Computed values

SrCo2As2 [I4/mmm] / LDA / calculated band gap: 0.00 eV
TiHfCN [Cm], -1.5% uniaxial strain along [010] / r²SCAN / calculated band gap: 0.00 eV